First-principles data

## KHS (space group P21/m), +2.4% biaxial strain in the (001) plane
r2SCAN results
first-shell H bond distance (max.): 1.345 Å
strain perpendicular to the (001) plane: -0.776 %